| formula | symmetry | case | experiment | functional | remark | result |
|---|---|---|---|---|---|---|
| Cu1 Ge2 Mn1 Th1 | P4/nmm | - | - | r²SCAN | - | density 9.04 g/cm³; energy above competing phases 14 meV/atom; cohesive energy 4.71 eV/atom; states at Fermi level 0.35 per eV per atom |
| Pd3Se2S4 | C2/c | - | - | HSE | - | theoretical band gap 1.80 eV |
| CaB2O4 | C2 | - | CaB2O4 (Pbcn): formation enthalpy = -2031 kJ/mol (298 K) | r²SCAN | - | formation energy -2.88 eV/atom |
| C5 V1 W4 | R3̄m | - | - | r²SCAN | - | theoretical band gap 0.00 eV |
| MgPb5 | Cmcm | - | - | r²SCAN | - | volume 38.7 Å³/atom |
| Cs3 S4 V1 | Cmc2₁ | - | - | GGA-PBE | - | magnetic moment 0.00 μB/atom |
| As2 Hf6 Pt1 | P6̄2m | - | - | r²SCAN | - | magnetic moment 0.00 μB/atom |
| Ba1 Po2 | I4/mcm | - | - | r²SCAN+rVV10 | - | density 7.40 g/cm³; energy above competing phases 28 meV/atom; cohesive energy 3.60 eV/atom |
| Au1 F8 Ir1 | C2/m | - | - | GGA-PBE | - | formation energy -1.26 eV/atom |
| Ca2AuP2 | P4/mbm | - | - | r²SCAN | - | width of the middle 80% of the filled Au d states 2.09 eV |
| Sc2RhSn6 | Cmmm | - | - | r²SCAN | - | density 7.29 g/cm³; energy above competing phases 24 meV/atom; cohesive energy 4.11 eV/atom; states at Fermi level 0.48 per eV per atom |
| As2 Cu1 In3 Se2 | Pm | - | - | r²SCAN+rVV10 | - | formation energy -0.43 eV/atom |
| Cr1 Mn1 O4 Tl1 | P2₁/m | - | - | r²SCAN+rVV10 | - | bulk modulus 84 GPa |
| KYCo2O5 | P2/c | - | - | r²SCAN+U | - | density 4.34 g/cm³; energy above competing phases 45 meV/atom |
| Cs1 Nb1 O6 U1 | P2₁/c | - | - | r²SCAN+U | - | formation energy -3.05 eV/atom |
| TiOSe | P4/nmm | - | - | HSE | - | theoretical band gap 1.19 eV |
| C2 Cl5 La4 | Immm | - | - | GGA-PBEsol | - | density 4.76 g/cm³; states at Fermi level 0.20 per eV per atom |
| Re1 Ru3 Ta4 | R3̄m | - | - | GGA-PBE | - | theoretical band gap 0.00 eV |
| Na2 O9 Pb2 Si2 | Cmcm | - | - | r²SCAN | - | theoretical band gap 1.93 eV |
| Cr1 F6 Mn1 Rb1 | F4̄3m | - | Cr1 F6 Mn1 Rb1 (cubic, Fd-3m): density = 3.768 g/cm³ (X-ray density) | r²SCAN+U | - | density 3.83 g/cm³ |
| H1 Mn2 Ni6 | P4/mmm | - | - | r²SCAN | - | theoretical band gap 0.00 eV |
| Ba2 Co1 O6 Sb1 | I4/mmm | - | - | r²SCAN | - | largest atomic moment 2.84 μB; magnetisation 0.00 T; lead of parallel spins over the best other order -63 meV per magnetic atom |
| Ba2ThSnO6 | R-3 | no spin | - | r²SCAN | - | density 7.38 g/cm³; cohesive energy 6.09 eV/atom |
| Mo1 Si1 Zr1 | Pnma | (001)-oriented surface | - | r²SCAN | - | work function 4.09 eV |
| Fe5 Li4 O20 Rb10 | Cmc2₁ | - | - | r²SCAN+U | the magnetic order is undecided | largest atomic moment 2.34 μB; magnetisation 0.25 T |
| Cl1 I1 W1 | P1̄ | - | - | HSE | - | theoretical least direct gap 2.63 eV |
| ZrIrGa | P-62m | - | - | GGA-PBE | - | bulk modulus 163 GPa |
| Ga1 Li7 Si2 | Amm2 | - | - | r²SCAN | - | formation energy -0.28 eV/atom |
| V3CrAl2C2 | P3m1 | - | - | r²SCAN | - | theoretical band gap 0.00 eV |
| Co1 O4 Sr3 | C2/c | - | - | the learned potential PET-OMATPES (at r²SCAN+U's structures) | - | height by a learned potential above the mixture, or above the other try 7 meV per atom; pressure by a learned potential at DFT's cell -1 GPa |
| Ba1 Be1 O6 Si2 | P2₁ | - | - | PBEsol, harmonic | - | lowest optical phonon at Γ (negative if imaginary) by PBEsol 72 cm⁻¹; highest phonon at Γ without the LO shift by PBEsol 1048 cm⁻¹; lowest phonon among the waves that double the cell (negative if imaginary) by PBEsol 37 cm⁻¹; most imaginary phonon (negative, or 0 if there is none) by PBEsol 0 cm⁻¹; top of the phonon spectrum by PBEsol 1112 cm⁻¹; mean phonon frequency by PBEsol 488 cm⁻¹ |
| Fe1 Hg2 O6 W1 | C2/m | - | - | r²SCAN+U | - | volume 21.9 Å³/atom |